Computed values

Crystal  Symmetry  System  Theory  Calculated energy gap [eV]
HgZnS2  R3m  (11-20) surface, 4.0 Å film  HSE06@PBE  2.87
S3Se5TaW2Zr  Pm  -  DFT-LDA  0.00